DFT results

## beryllium mercury selenide Be₃HgSe₄ [#215]
PBEsol results
hole mass (harmonic mean over directions): 0.361 m_e
shear modulus (Hill average): 33.71 GPa
Young's modulus (Hill average): 87.36 GPa
elastic constant C11: 104.6 GPa
elastic constant C12: 54.59 GPa

## ordered Hg₀.₁₂₅Cd₀.₃₇₅Zn₀.₅Te [#160], applied [0001]–[1-100] shear of +1.2%
r2SCAN results
hole mass (harmonic mean over directions): 0.191 m_e
energy relative to the unstrained cell: 0.241 meV/atom
shear stress: 0.198 GPa

## manganese nickel chloride MnNiCl₆ [#162]
rev-vdW-DF2 results
hole mass (harmonic mean over directions): 1.643 m_e
largest spin moment on one atom: 2.745 μB

## magnesium tin chloride MgSn₂Cl₆ [#12]
r2SCAN+rVV10 results
hole mass (harmonic mean over directions): 1.845 m_e